A freestanding sheet of O3-NiO$_{2}$ (3-layer) was studied in r2SCAN+D3(BJ), where its cleaving energy equals 0.4 J/m2.
CdAt$_{2}$ (space group #166) was studied in PET-MAD-S 1.6+D3(BJ) (machine-learned potential) (remark: without LO-TO splitting), where its highest-frequency Γ mode without LO–TO splitting equals 114 1/cm.
Mo$_{2}$V$_{6}$Nb (space group #12) was studied in HISS, where its electronic density of states near the Fermi level (within about 0.2 eV) equals 0.907 states/eV per atom.
Within rVV10, Zr$_{2}$S$_{3}$Se (space group #12) is found to have a V/N of 24 Å3/atom.
Y2Co2Ga (space group P4/mbm) was studied in HISS (remark: doubtful: it relaxed to a cell whose proportions differ from the given one's by over 8%), where its net magnetic moment μ equals 0.5 Bohr magnetons per atom.
Within WC, the (100) surface of Cu2ZnO3 (space group Pmmn) (3.9 Å film) (remark: doubtful: it includes the strain energy of another functional's geometry) is found to have a surface energy σ of 1.2 J/m2.
NiIrMnV (space group #47) was studied in DFT (r2SCAN) (remark: doubtful), where its electronic density of states near the Fermi level (within about 0.4 eV) equals 0.779 states/eV per atom, its spin polarization around the Fermi energy equals -34.44 % and its largest local magnetic moment (spin contribution) equals 3.413 μB.
Ba2YB2O6Cl (space group P21/m) was studied in evGW0@r2SCAN, where its calculated largest spacing between adjacent energy levels near the Fermi level equals 6.335 eV and its calculated gap between the highest occupied and lowest unoccupied levels equals 6.335 eV.
Within DFT (PBEsol), Ir$_{2}$Nb$_{2}$Mg (space group #127) is found to have an E$_{form}$ of -0.4 eV per atom.
A neutral Ag-on-Ba antisite in BaAgO2 (space group P4/mmm) (32-atom cell) was studied in DFT (r2SCAN), where its avg. 1NN radial relaxation around the defect (+ outward, − inward) equals 0.037 Å and its greatest distance moved by any host atom equals 0.093 Å.
Within MS2, CuBa$_{2}$O$_{3}$ (space group #71) is found to have an electronic density of states near the Fermi level (within about 0.4 eV) of 0.122 states/eV per atom.
The (110) surface of Au5Ag4Zn (space group P4/mmm) (8.1 Å film) was studied in r2SCAN+SOC, where its WF equals 4.5 eV.
Within BEEF-vdW, a neutral Mg-on-Zr antisite defect (MgZr) in Zr$_{3}$MgN (space group #221) (35 atoms per supercell, pure elements as reference) is found to have a ΔE$_{f}$ of 0.9 eV.
Within hybrid DFT (HSE06), P replacing As (PAs) in thortveitite-type Ca$_{2}$As$_{2}$O$_{7}$ (space group #12) (1 in every 6 substituted) is found to have a calculated largest spacing between adjacent energy levels near the Fermi level of 5.789 eV and a calculated gap between the highest occupied and lowest unoccupied levels of 5.789 eV.
ZnAu$_{3}$Y$_{4}$ (space group #123) was studied in DFT (r2SCAN), where its E$_{form}$ equals -0.8 eV per atom.
Within hybrid DFT (HSE06), Si replacing N (SiN) (next to 4 In) in GaIn$_{4}$N$_{5}$ (space group #82) (1 in every 15 substituted) is found to have a substitutional energy of 3.7 eV.
Within r2SCAN+SOC, Sn substituting for Sb (5-fold site) in CuTi2Sb3 (space group P-4m2) (1 in 12) (remark: doubtful: it includes the strain energy of another functional's geometry) is found to have a substitutional energy of 0.7 eV.
Hg replacing Au (HgAu) (4-fold site) in Zn$_{4}$Au$_{3}$PdBa$_{2}$ (space group #115) (1 in every 12 substituted) was studied in hybrid DFT (HSE06), where its electronic density of states near the Fermi level (within about 0.4 eV) equals 0.410 states/eV per atom.
Within DFT (PBEsol), a (001) surface slab of La$_{5}$P$_{4}$As (around 11 Å thick, {110} surface in the parent cubic setting) is found to have a cell parameter a of 4.247 Å, a unit-cell parameter b of 6.004 Å, an average nearest-neighbor distance of 2.898 Å and a vertical distance between the top and bottom atoms of 8.333 Å.
Within DFT (LDA), Tl substituting for Al in Co2AlSi2 (space group P-3m1) (1 in 6) is found to have an electronic density of states near the Fermi level (within about 0.4 eV) of 0.342 states/eV per atom.
The (0001) surface of Au2ZnGa2 (space group P-3m1) (15.8 Å film) was studied in TASK, where its calculated E$_{gap}$ equals 0.0 eV.
Within hybrid DFT (HSE06), Cl$_6$K$_3$Ti (space group R-3) is found to have a calculated E$_{gap}$ of 2.8 eV.
Al replacing Ge (AlGe) (site 1 of 2) in Ge$_{3}$Si$_{5}$ (space group #121) (1 in every 24 substituted) was studied in DFT (PBEsol) (remark: doubtful), where its substitutional energy equals 0.7 eV.
Within DFT (PBEsol), AlZnCu$_{6}$ (space group #187) is found to have an electronic density of states near the Fermi level (within about 0.4 eV) of 0.294 states/eV per atom.